Compound & Case & Functional & Remark & Average ΔE of reaction over the coverage range from zero to the present coverage [eV] & Coverage-averaged reaction energy, 2.0 nm⁻² → this coverage [eV] \\
\hline
GaN(10-10), with one F on each top Ga and one H on each top N, after adsorbing 4.1 HF per nm² & reaction HF(g) → HF(surface, split or whole), 0.99 nm² cell & HSE06//r²SCAN+rVV10 & not checked against measurements; a rebuilt layer, which a real surface needn't reach & -0.52 & -0.62 \\